{"compound": "amorphous sp²-bonded BN", "system": "one Kr atom, at one cell's bottleneck, in a ring of 8 B and 8 N atoms, centred 2.02 Å from the nearest atom of the undisturbed glass, closest contact Kr to B 2.48 Å", "method": "r2SCAN+rVV10", "remark": "the glass is a bond-switching model", "length of the diffusive jump over the energy barrier [angstrom]": 5.5, "maximum net displacement of a glass atom in the jump over the barrier [angstrom]": 0.2, "Em of that single hop from its higher-energy site (coarser settings) [eV]": 1.29, "barrier height of that single hop above the lower of its two minima, at coarser numerical settings [eV]": 2.48}
{"compound": "Si28B6P4O75 glass (a borophosphosilicate with Si, B and P in the atomic proportions 14:3:2)", "system": "one H2O molecule, migration bottleneck in a single cell, within a ring of 7 Si, 1 B, 3 P and 11 O, nearest atom of the unperturbed glass 2.12 Å from the center, H–O the shortest contact at 1.80 Å", "method": "r2SCAN+rVV10", "remark": "the glass is a bond-switching model", "length of the diffusive jump over the energy barrier [angstrom]": 3.5, "maximum net displacement of a glass atom in the jump over the barrier [angstrom]": 0.3, "Em of that single hop from its higher-energy site (coarser settings) [eV]": 0.23, "barrier height of that single hop above the lower of its two minima, at coarser numerical settings [eV]": 0.49}
{"compound": "Al2SiO5 (amorphous)", "system": "one triplet O2 molecule, bottleneck site of one cell, centred 1.77 Å from the nearest atom of the original gas-free glass, encircled by 4 Al, 2 Si and 6 O ring atoms, nearest contact oxygen to oxygen at 2.41 Å", "method": "r2SCAN+rVV10", "remark": "a learned potential made the glass; the search can miss sites where the gas takes an electron or reacts", "length of the diffusive jump over the energy barrier [angstrom]": 4.3, "maximum net displacement of a glass atom in the jump over the barrier [angstrom]": 0.3, "Em of that single hop from its higher-energy site (coarser settings) [eV]": 1.23, "barrier height of that single hop above the lower of its two minima, at coarser numerical settings [eV]": 1.42}
{"compound": "porous carbon-doped oxide (SiCOH) with a methyl-to-silicon ratio of 2:3 (Si27C18O45H54 supercell)", "system": "one H2O molecule, at one supercell's bottleneck, with a closest H–H contact of 2.50 Å and its centre 2.62 Å from the nearest atom of the empty host", "method": "r2SCAN+rVV10", "remark": "the glass is a bond-switching model; one of the path's saddles is unconfirmed, so the barrier may be too low", "length of the diffusive jump over the energy barrier [angstrom]": 3.1, "maximum net displacement of a glass atom in the jump over the barrier [angstrom]": 0.2, "Em of that single hop from its higher-energy site (coarser settings) [eV]": 0.01, "barrier height of that single hop above the lower of its two minima, at coarser numerical settings [eV]": 0.13}
{"compound": "amorphous HfSiO4", "system": "one H2O molecule, at one cell's bottleneck, in a ring of 7 Si and 7 O atoms, centred 2.25 Å from the nearest atom of the undisturbed glass, closest contact H to O 2.01 Å", "method": "r2SCAN+rVV10", "remark": "a learned potential made the glass; for the intact gas, which may also react with the glass; one of the path's saddles is unconfirmed, so the barrier may be too low; a lower path may be missing", "length of the diffusive jump over the energy barrier [angstrom]": 3.4, "maximum net displacement of a glass atom in the jump over the barrier [angstrom]": 0.8, "Em of that single hop from its higher-energy site (coarser settings) [eV]": 0.06, "barrier height of that single hop above the lower of its two minima, at coarser numerical settings [eV]": 0.64}
{"compound": "normal-density amorphous SiO2 generated by bond switching", "system": "one NH3 molecule, diffusion bottleneck of a single cell, in an Si7O7 ring, centered 2.23 Å from the closest atom of the guest-free glass, closest contact d(H–O) = 1.87 Å", "method": "r2SCAN+rVV10", "remark": "the glass is a bond-switching model; a lower path may be missing", "length of the diffusive jump over the energy barrier [angstrom]": 3.6, "maximum net displacement of a glass atom in the jump over the barrier [angstrom]": 0.4, "Em of that single hop from its higher-energy site (coarser settings) [eV]": 0.44, "barrier height of that single hop above the lower of its two minima, at coarser numerical settings [eV]": 0.61}
{"compound": "organosilicate glass (SiCOH) with one methyl group to each Si (modelled as Si22C22O33H66)", "system": "one Xe atom, at one cell's bottleneck, centred 1.92 Å from the nearest atom of the undisturbed glass, closest contact Xe to H 2.77 Å", "method": "r2SCAN+rVV10", "remark": "the glass is a bond-switching model", "length of the diffusive jump over the energy barrier [angstrom]": 6.1, "maximum net displacement of a glass atom in the jump over the barrier [angstrom]": 2.6, "Em of that single hop from its higher-energy site (coarser settings) [eV]": 0.66, "barrier height of that single hop above the lower of its two minima, at coarser numerical settings [eV]": 1.12}
{"compound": "hydrogen-containing amorphous carbon (36 at.% H, cell formula C96H54)", "system": "one HCl molecule, in one cell's bottleneck window, ringed by 17 C atoms, centered 1.51 Å from the nearest glass atom before guest insertion, minimum H–C separation 1.92 Å", "method": "r2SCAN+rVV10", "remark": "the glass is a bond-switching model; for the intact gas, which may also react with the glass", "length of the diffusive jump over the energy barrier [angstrom]": 5.0, "maximum net displacement of a glass atom in the jump over the barrier [angstrom]": 1.1, "Em of that single hop from its higher-energy site (coarser settings) [eV]": 1.39, "barrier height of that single hop above the lower of its two minima, at coarser numerical settings [eV]": 2.10}
{"compound": "amorphous Si36N22C28H54 (SiCN:H, [H] = 39 at.%)", "system": "one CH4 molecule, at the diffusion bottleneck of one model cell, within a ring of 13 silicon, 10 carbon and 3 nitrogen atoms, centred 1.67 Å from the nearest atom of the undistorted glass, with a closest contact of 1.75 Å between H and H", "method": "r2SCAN+rVV10", "remark": "the glass is a bond-switching model", "length of the diffusive jump over the energy barrier [angstrom]": 5.2, "maximum net displacement of a glass atom in the jump over the barrier [angstrom]": 0.3, "Em of that single hop from its higher-energy site (coarser settings) [eV]": 1.01, "barrier height of that single hop above the lower of its two minima, at coarser numerical settings [eV]": 1.06}
{"compound": "Si32P4O74 model of phosphosilicate glass with one phosphorus atom per eight silicon atoms", "system": "one CO molecule, passing through a ring of 9 Si, 1 P and 10 O at one periodic cell's bottleneck, centred 2.22 Å from the nearest atom of the undisturbed structure, closest contact 2.46 Å between C of the gas and O of the glass", "method": "r2SCAN+rVV10", "remark": "the glass is a bond-switching model", "length of the diffusive jump over the energy barrier [angstrom]": 5.5, "maximum net displacement of a glass atom in the jump over the barrier [angstrom]": 0.3, "Em of that single hop from its higher-energy site (coarser settings) [eV]": 0.13, "barrier height of that single hop above the lower of its two minima, at coarser numerical settings [eV]": 1.24}
{"compound": "a-SiO2 (1 OH per 6 Si, Si36O75H6 supercell)", "system": "one CH4 molecule, diffusion bottleneck of a single cell, in an Si10O10 ring, centered 2.37 Å from the closest atom of the guest-free glass, closest contact d(H–O) = 2.02 Å", "method": "r2SCAN+rVV10", "remark": "the glass is a bond-switching model", "length of the diffusive jump over the energy barrier [angstrom]": 4.2, "maximum net displacement of a glass atom in the jump over the barrier [angstrom]": 0.2, "Em of that single hop from its higher-energy site (coarser settings) [eV]": 0.57, "barrier height of that single hop above the lower of its two minima, at coarser numerical settings [eV]": 1.13}
{"compound": "amorphous Si2N2O", "system": "one N2 molecule, at one cell's bottleneck, in a ring of 5 Si, 4 N and 1 O atoms, centred 1.87 Å from the nearest atom of the undisturbed glass, closest contact N to O 2.18 Å", "method": "r2SCAN+rVV10", "remark": "a learned potential made the glass; for the intact gas, which may also react with the glass", "length of the diffusive jump over the energy barrier [angstrom]": 6.1, "maximum net displacement of a glass atom in the jump over the barrier [angstrom]": 0.3, "Em of that single hop from its higher-energy site (coarser settings) [eV]": 3.37, "barrier height of that single hop above the lower of its two minima, at coarser numerical settings [eV]": 4.62}